Crystal	Symmetry	Theory	Incompressibility [GPa]
tetragonal RhGaO₄	I4₁md, #109	PBEsol	227
tetragonal Ca₃Ag₂Ga	P4/mmm, #123	HSE06	36
triclinic La₄Y₃AlO₁₂	P1̄, #2	MACE-MPA-0 (machine-learned potential)	137
La4Pt2Pd2As3P	Imm2	MACE-MPA-0 (machine-learned potential)	96
tetragonal Cs₂CuAuI₆	I4/mmm, #139	PET-OMat-S+D3(BJ) (machine-learned potential)	13
cubic TiRhP	F4̄3m, #216	PBEsol	189
orthorhombic TaTi₃Ru₂Rh₂Co₄Al₄	Fmm2, #42	PET-OMat-S (machine-learned potential)	192
RbKZrCl6	I-4	PBEsol	11
monoclinic Ga₄AlIn₃As₄Sb₄	Cm, #8	PET-OMAD-S (machine-learned potential)	46
monoclinic MgCd₃SSe₃	Cm, #8	PBEsol	53
tetragonal Ga₄PBi₂Sb	P4̄2m, #111	PBEsol	51
monoclinic Ti₂Mo₃Si₄	P2₁/c, #14	PBEsol	200